Simulation summary

amorphous SiO2 surface bearing 4.1 OH groups per nm², full inhibitor layer of butanethiol (bound by BuSH + OH* → C4H9S* + H2O), 1.45 nm² supercell, coverage of 3.4 molecules/nm²
functional: ωB97M-V//r²SCAN+rVV10
remark: r2SCAN+rVV10 missed its lab check on layers' densities and losses; one patch of a glass that a learned potential made; the full layer is unfavourable at 200 °C and 100 Pa; the slab has a lower form; this layer may not form
average reaction energy per molecule: 0.29 eV
re-adsorption reaction energy of the least strongly bound molecule: 0.57 eV

gas-phase ligand exchange between Al(CH3)2Cl and BH3 to form AlH(CH3)Cl and BH2CH3
functional: CCSD(T)//ωB97X-D3(BJ)
remark: not checked against measurements
ΔrH(298 K): -4.9 kJ/mol

amorphous Zr2Al2O7, reaction Zr-O + H2O → Zr-OH + H-O of one molecule with one Zr-O bond, at one 2.18 Å bond picked for a low transition state, with the attacked Zr bonded to 6 O, and the leaving O to 3 Zr at angles of 104° and 133° to the bond
functional: r²SCAN+rVV10
remark: not checked against measurements; a learned potential made the glass; other bonds change too; the search is unsure in glasses with a metal
energy of the molecular precursor state relative to the gas-phase molecule plus the empty glass: -0.09 eV

Ir(100) slab with a single Sb-for-Ir substitution at 1.8 Å depth
functional: RPBE on rescaled rev-vdW-DF2 geometries
remark: the same calculation in rev-vdW-DF2 missed its lab check on pure metals; the real surface reconstructs, unlike this one; metastable, as the impurity lies over 1 eV lower away from the site
Sb-on-Ir defect formation energy E_f (chemical potentials: gas-phase SbH3 − 3/2 H2 for Sb, elemental solid for Ir): 0.23 eV
segregation energy E_seg with respect to the same type of site at a depth of 3.8 Å (negative if this site is favoured): -0.07 eV

clean TiN(100), reaction Ru(EtCp)(dmpd) → Ru(dmpd)* + EtCp* (Ru(EtCp)(dmpd) = (2,4-dimethylpentadienyl)(ethylcyclopentadienyl)ruthenium) at a full inhibitor layer of acetylacetone (enol) (bound by Hacac → C5H7O2* + ½ H2; 3.4 per nm²), 1.78 nm² supercell, gas pressure 10 Pa
functional: transition-state theory on optB88-vdW//r²SCAN+rVV10
remark: not checked against measurements; a surface atom is drawn up, over an unknown barrier; from a constrained structure, not a true saddle; its electronic state is in doubt; with estimated vibrations
Arrhenius activation energy of the reaction from the adsorbed state at 250 °C: 5.45 eV
lg(k/s⁻¹) for the reaction starting from the adsorbed state, 250 °C: -38.7
log10 of the reactive uptake coefficient at 250 °C: -51.4

a-InGaZnO4 (low density, 4.75 g/cc), Ga atom (with a share of the trapped electrons; neighbours O at 1.84, 1.93 and 1.95 Å; nearest metal Zn at 2.40 Å; 3.74 Å from the defect) at an O vacancy holding one H (charge -1; as H on metal; the missing O was bonded to 1 Ga and 3 Zn; nearest metals Ga at 1.7 Å, Zn at 1.8 Å, Zn at 2.1 Å, Ga at 3.7 Å and In at 3.7 Å)
functional: HSE06 on r²SCAN geometries
remark: such values missed their lab check; a learned potential made the glass; it may ionize in a larger cell; metals trap two of the electrons, and in HSE06 such forms are almost never as stable as charge +1
⁷¹Ga quadrupole coupling constant (C_Q): 30.9 MHz
electric-field-gradient (EFG) asymmetry η: 0.77

amorphous gallium zinc oxide with an atomic Ga:Zn ratio of 1:5, Zn atom (bonded to 4 O at 1.91 to 2.01 Å), pristine structure from quench run 2
functional: LAK on r²SCAN geometries
remark: such values missed their lab check; a learned potential made the glass
C_Q (e²qQ/h) of ⁶⁷Zn: 14.3 MHz

amorphous Ga-Zn oxide (Ga:Zn = 1:2), O atom (of a hydroxyl; neighbours Zn at 2.06 Å (which has 4 O), Zn at 2.21 Å (4 O), Zn at 2.30 Å (5 O); H at 0.973 Å; 0.97 Å from the defect) at interstitial H (charge +1; as a hydroxyl; nearest metals Zn at 2.5 Å, Zn at 2.5 Å, Zn at 2.7 Å, Zn at 2.9 Å and Zn at 3.2 Å)
functional: r²SCAN
remark: such values missed their lab check; a learned potential made the glass; includes a lasting rearrangement of the glass
NQCC C_Q for ¹⁷O: -6.14 MHz
electric-field-gradient (EFG) asymmetry η: 0.43

Si0.5Ge0.5(100) with each Si–Ge dimer capped by OH at Si and H at Ge, alternating sides along the row, etch step (*Ge)2(*GeH)Si(OH) + HCl(g) → (*Ge)2(*GeH)SiCl + H2O(g) (HCl replacing OH), central Si with r(Si–O) = 1.66 Å and r(Si–Ge) = 2.39, 2.39, 2.46 Å before reaction, scissile bond 1.66 Å, A_cell = 1.22 nm²
functional: HSE06-D3(BJ)//r²SCAN+rVV10 with a ωB97M-V cluster correction
remark: not checked against measurements; one random arrangement of the alloy
energy change on adsorption of the intact reactant (negative if bound): -0.41 eV
E(separated products) − E(separated reactants): -0.23 eV
energy of reaction from infinitely separated reactants to surface-bound products prior to desorption: -0.63 eV
desorption energy E_des of the volatile product: 0.41 eV

Ni(PF3)2 adsorbed on Ni-terminated δ-Ni2Si(100) (axes b < a < c)
functional: rev-vdW-DF2
remark: this method missed its lab check; some starts fell apart, so it may be short-lived
formation energy taking Ni(s), HF(g), PH3(g) and H2(g) as the reference states: -5.05 eV

the gas-phase dissociative ionization e⁻ + CoCl2(SMe2) → CoCl2⁺ + Me2S + 2 e⁻
functional: B2GP-PLYP-D3(BJ)//ωB97X-D3(BJ)
remark: not checked against measurements
reaction threshold energy from thermochemistry at 0 K: 11.64 eV

N_O defect in a-In-Zn-O (In/Zn = 2/1), at an O site with original bond lengths of 2.11, 2.14 and 2.16 Å (In–O) and 2.39 Å (Zn–O)
functional: HSE
remark: a learned potential made the glass; not checked against measurements, and a related check on crystals missed; the RPA puts such levels lower in energy; one site in one model
(+1/−1) transition level below the conduction band: 0.03 eV

EtSH adsorbed on hydroxylated wurtzite ZnO(10-10), with 3.0 terminal OH, 3.0 bridging OH and 3.0 H2O per nm², adsorbed without dissociation, 0.75/nm²
functional: HSE06-D3//r²SCAN+rVV10
remark: not checked against measurements; at best metastable, as a reacted form is lower in r2SCAN+rVV10
adsorption energy E_ads (negative = exothermic): -0.51 eV

amorphous Ga2O3, O atom (bonded to 3 Ga; 1.57 Å from the defect) at interstitial H (charge +1; as a hydroxyl; nearest metals Ga at 2.3 Å, Ga at 2.4 Å, Ga at 2.4 Å, Ga at 2.8 Å and Ga at 3.0 Å)
functional: r²SCAN
remark: such values missed their lab check; a learned potential made the glass
NQCC C_Q for ¹⁷O: 2.58 MHz
electric-field-gradient (EFG) asymmetry η: 0.30

gaseous Ru(NMe2)2⁻, quartet, anion of: bis(dimethylamido)ruthenium
functional: ωB97X-D3(BJ)
remark: a ground state's spin is unsure
Ru partial atomic charge (Hirshfeld): 0.01 e
Hirshfeld partial charge on each N(CH3)2 ligand: -0.51 e
Hirshfeld spin population on the Ru atom: 2.63
Hirshfeld spin population on each NMe2 ligand: 0.19

O-vacancy defect in a-In-Ga-Zn-O of metal composition In:Ga:Zn = 1:4:1 (atomic), 174-atom model no. 2
functional: HSE06 (relaxed in HSE06)
remark: a learned potential made the glass; not checked against measurements
effective long-range hopping barrier with the deepest site as energy zero, charge +2: 1.27 eV

Σ11 (110)/(-7 -7 12)[1-10] asymmetric tilt grain boundary in bcc Mo
functional: r²SCAN + Landauer transport
remark: this method missed its lab check; may not be converged
specific resistance: 1.06 fΩ m²
average probability that an electron coming from the (110) grain is reflected: 54.8 %
average probability that an electron coming from the (-7 -7 12) grain is reflected: 56.4 %
Landauer conductance divided by cross-sectional area: 0.5235 ×10¹⁵ S/m²

amorphous In-Ga-Zn oxide (In:Ga:Zn = 5:1:3), In atom (bonded to 5 O; to 6 O without the defect; 3.38 Å from the defect) at interstitial H (charge -1; as a hydroxyl; nearest metals Zn at 2.4 Å, Zn at 2.5 Å, In at 2.5 Å, In at 2.9 Å and In at 3.3 Å)
functional: r²SCAN
remark: not checked against measurements; a learned potential made the glass; it may ionize in a larger cell; metals trap two of the electrons, and in HSE06 such forms are almost never as stable as charge +1; includes a lasting rearrangement of the glass; without the cell's charged background, about 0.2 eV higher per unit of positive charge; with the core hole its sign may differ
In 1s XPS binding energy shift (initial-state approximation) referenced to the mean of all In sites in the defect-free film: 0.11 eV
In 1s BE shift (initial state only, same atom, defective minus pristine): 0.37 eV

gas-phase reaction MoO2Br2 + SiCl(OSiH3)3 → MoO2BrCl + SiBr(OSiH3)3, second reactant: a molecular model of a chloride; surface modeled: silica
functional: ωB97X-D3(BJ)
reacting Mo-Br bond length in reactant 1: 2.38 angstrom
Mayer's bond order for the reacting molybdenum-bromine bond in the first-listed reactant: 1.03
Hirshfeld partial charge on the Mo atom of the first reactant: 0.83 e
length of the reacting Si–Cl bond in the second reactant: 2.06 angstrom
MBO of the reacting Si–Cl bond in reactant 2: 1.12
reaction-site Si charge in the second reactant from Hirshfeld population analysis: 0.57 e

pristine (101) face of TiO2 in the anatase structure, ordered monolayer of the alcohol C18H38O (R-OH → RO* + H*, R = octadecyl, H* on a surface anion), Γ = 2.58 molecules nm⁻², 1/cell
functional: BEEF-vdW on rev-vdW-DF2 geometries
remark: this kind of calculation missed its lab check; such changes were mostly too negative; protons moved, so the layer isn't quite the equation's product
surface-dipole contribution to the work function change on coating (vacuum-level step, no band bending): -1.31 eV

θ-Al2O3 (C2/m, No. 12), vacancy on the Al sublattice (VAl), charge -2, spin 1/2, on the Al site with 4 O at a mean 1.77 Å, about Cs symmetry, nucleus: Al with 6 O at 1.80 to 2.09 Å, part of the defect, 6.34 Å from the atom with the most spin
functional: HSE
remark: the isotropic part lacks core polarization
isotropic hyperfine parameter a for ²⁷Al: -0.04 MHz
b(²⁷Al) = (A∥ − A_iso)/2: 0.07 MHz

the reaction Ru(cymene)(chd)(g) + 32 H2O(g) → Ru(s) + 16 CO2(g) + 43 H2(g), chd: 1,3-cyclohexadiene, cymene: p-cymene
functional: r²SCAN+rVV10//rev-vdW-DF2
remark: this method missed its lab check, putting depositions too far uphill
ΔE_elec of reaction: 19.33 eV
ΔrG at 200 °C, pi = 1 bar for every gas: -1.75 eV
ΔrG at 300 °C, pi = 1 bar for every gas: -4.55 eV
ΔrG at 400 °C, pi = 1 bar for every gas: -7.47 eV

InP, Y at the In position (YIn), charge state q = 0
functional: r²SCAN + T-matrix and Boltzmann transport
remark: this method missed its lab check
defect concentration nd that lowers κL by 10% at room temperature: 3.1e+18 per cm³
defect concentration nd that lowers κL by 50% at room temperature: 6e+19 per cm³

(N, F) co-doped rutile TiO2 with 1 N and 1 F on O sites in 16 formula units, lowest arrangement found, stress-free, space group Fmm2, the ideal rutile cell's axes a ≤ b
functional: PBEsol on r²SCAN+rVV10 geometries
remark: not checked against measurements
average Born effective charge of Ti along the a axis: 6.10 e
avg. Ti Born effective charge (BEC, bb component): 6.10 e
mean Z*cc(Ti): 7.39 e
average Born effective charge of O along the a axis: -3.07 e
avg. O Born effective charge (BEC, bb component): -3.07 e
mean Z*cc(O): -3.73 e

Hf0.5Zr0.5O2 (polar orthorhombic Pca2₁) doped with Ga on 6.25% of the cation sublattice and charge-balanced by vacancies on 1.56% of O sites, (001) thin film under -1% biaxial strain, one quasirandom Hf15Zr15Ga2O63 supercell
functional: HSE06 on r²SCAN+rVV10 geometries
remark: not checked against measurements
theoretical band gap Eg (counting any defect levels): 5.21 eV

freestanding (001)-oriented Hf0.5Zr0.5O2 thin film 4 cation layers thick, cut from the ferroelectric orthorhombic Pca2_1 phase, [001] polar axis, Hf and Zr on alternating atomic planes, coverage per 26 Å² of 1 OH⁻ (positive face) and 1 H⁺ (negative face)
functional: HSE06 on r²SCAN+rVV10 geometries
remark: not checked against measurements; sensitive to the arrangement of H
vacuum level of the positively polarized surface relative to the negatively polarized surface: 0.06 eV

In-Ga-Zn oxide (amorphous, 1:1:2 metal atomic ratio), O vacancy (charge +1; the missing O was bonded to 1 In, 1 Ga and 2 Zn; nearest metals Ga at 1.7 Å, Zn at 2.2 Å, In at 2.4 Å, Zn at 2.9 Å and Ga at 3.2 Å)
functional: HSE
remark: not checked against measurements; a learned potential made the glass
energy relative to the average of the two neighboring charge states (positive if this form is never stable): 0.80 eV

AlN(10-10) fully covered with Al–NH2 and N–H groups (one adsorbate per top-layer Al or N), band of the N-C stretch of CH3 bonded to N (mixed with the C-C stretch of CH3 bonded to C; the 2nd highest in wavenumber of 3 such; one mode per cell) at the reacting site after the step N-H* + Hf(NEtMe)4 → N-Hf(NEtMe)3* + HNEtMe, supercell cross-section 0.9 nm²
functional: r²SCAN+rVV10
remark: the product may have lower forms
mean bond distance of the stretching bonds: 1.452 angstrom

Aurivillius-phase Ta2Bi2SrO9 (Cmc21, No. 36), Ga at the Bi position (GaBi)
functional: r²SCAN with HSE06 band edges
remark: a further charge may be stable; a charge may not be stable; a lower state may be missing
minimum stable charge state: -2 e

Cl–Ar pair (neutral atoms, isolated), CM-frame energies, classical scattering off the repulsive wall of the lowest electronic state found
functional: scalar-relativistic ωB97M-V
remark: not checked against measurements
momentum-transfer cross section at 100 eV: 3.45 Å²
momentum-transfer cross section at 300 eV: 1.99 Å²
momentum-transfer cross section at 1000 eV: 0.861 Å²
momentum-transfer cross section at 3000 eV: 0.370 Å²

Ti-N bond-breaking reaction in wet etching of an oxidized titanium nitride surface (modeled as the cluster Ti(OH)3-NHTi(OH)3) by aqueous HCl, explicit solvation by 3 extra waters, 1 molar etchant in preassociated form, bond from metal to entering group formed first
functional: PBE0-D3(BJ)/SMD//B3LYP-D4
remark: this method missed its lab check; includes the metal's uptake of water; the metal may hold too few waters; forms with a further bridge, which can be much lower, were left out
G(reactant complex) − G(separated reactants) at 25 °C: -39.5 kJ/mol
relative Gibbs energy ΔG of the intermediate (bond uncleaved, incoming non-water group bound to the metal, 25 °C, separated reactants as zero): -41.2 kJ/mol
Gibbs energy of the Ti–N cleavage transition state (TS2) at 25 °C measured from the reactants at infinite separation: -15.8 kJ/mol
free energy of the product complex with respect to the isolated reactants at 25 °C: -88.3 kJ/mol

gaseous IrF6
functional: ωB97X-D3(BJ)
dipole moment: 0.00 D